DFT results

[LAK on r2SCAN geometries] non-crystalline InGaZnO4, O atom (bonded to 1 In, 1 Ga and 1 Zn; 3.78 Å from the defect) at interstitial H (charge +1; as a hydroxyl; nearest metals Ga at 2.5 Å, Zn at 2.6 Å, Zn at 2.7 Å, In at 2.7 Å and Zn at 3.1 Å) (remark: such values missed their lab check; a learned potential made the glass): NQCC C_Q for ¹⁷O = 3.15 MHz